ωB97M-V//ωB97X-D3(BJ) run on gaseous Te(NEt2)(OH), name: (diethylamido)(hydroxo)tellurium finished: Te 5p AO contribution to the ionized MO (vertical ionization) = 90 %, O 2p AO contribution to the ionized MO (vertical ionization) = 5 %, root-mean-square radius of the orbital emptied on vertical ionisation = 1.7 Å